{"formula": "the reactant complex of the gas-phase ligand exchange SnCl4 + AlI3 → SnCl3I + AlClI2", "case": "singlet", "xc": "PBE0-D3(BJ)//ωB97X-D3(BJ)", "remark": "not checked against measurements", "enthalpy relative to the separated reactants at 298 K [kJ/mol]": -36.0}
{"formula": "complex of WCl4 with SiCl4 produced in the gas-phase abstraction reaction between WCl5 and SiCl3", "case": "on the triplet surface", "xc": "r2SCAN-D4//ωB97X-D3(BJ)", "remark": "not checked against measurements; strong spin-orbit coupling is left out", "enthalpy relative to the separated reactants at 298 K [kJ/mol]": -178.5}